When ordered AgBr$_{0.2}$I$_{0.8}$ [I4/mmm, No. 139] is calculated with DFT (r2SCAN) (remark: doubtful), the electron effective mass is 0.32 electron masses.

We ran DFT (PBEsol) on MoNb$_{7}$W$_{4}$ [I4/mmm, No. 139] and found that its density is 12.36 g/cm³, its mean distance to the nearest neighbour is 2.775 Å, its lattice constant a is 4.540 Å, its lattice constant c is 19.32 Å and its mean distance from the W site to its 8 nearest neighbours is 2.778 Å.

We ran SevenNet-0 (machine-learned potential) on PdPt$_{5}$Ge$_{2}$Si [Amm2, No. 38] and found that its volume is 15.6 Å³ per atom.

We ran DFT (PBEsol) on TaScO$_{4}$ [C2/c, No. 15] ((001) plane strained biaxially by -2.4%) (remark: without LO-TO splitting) and found that its highest zone-center phonon is 830 cm⁻¹.

We ran PET-OMat-S (machine-learned potential) on ordered Zr$_{2}$Si$_{0.5}$Ge$_{0.5}$ [Imma, No. 74] (remark: without LO-TO splitting) and found that its highest zone-center phonon is 310 cm⁻¹.

We ran DFT (PBEsol) on SbTeSe [C2/m, No. 12] and found that its bulk modulus is 23 GPa.

When ordered In$_{0.5}$Ga$_{0.5}$P$_{0.25}$Sb$_{0.75}$ [P3m1, No. 156] (+1.6% strain applied along the [0001] axis) is calculated with DFT (r2SCAN), the lowest optical phonon at the zone centre (negative if imaginary) is 30.35 cm⁻¹.

When ZnPtIrTa [I-4m2, No. 119] is calculated with DFT (r2SCAN), the density of states within about 0.2 eV of the Fermi level is 0.179 states/eV per atom and the mean Fermi velocity is 3.694 10⁵ m/s.

When AlPd$_{2}$Ca [Pmmn, No. 59] is calculated with DFT (PBEsol), the lowest optical phonon at the zone centre (negative if imaginary) is 78.49 cm⁻¹, the electron-phonon coupling constant λ is 0.203 and the electrons' mean free path at 300 K is 16.73 nm.

When CsBeSb [P-6m2] is calculated with DFT (PBEsol), the formation energy is -0.21 eV per atom.

When CoMn$_{3}$B$_{2}$ [Fmm2, No. 42] is calculated with DFT (r2SCAN), the mean distance from Co to its 15 nearest neighbours is 2.510 Å.

We ran DFT (PBEsol) on BiBa$_{4}$Sb$_{3}$O$_{10}$ [P1, No. 1] and found that its volume is 17.8 Å³ per atom.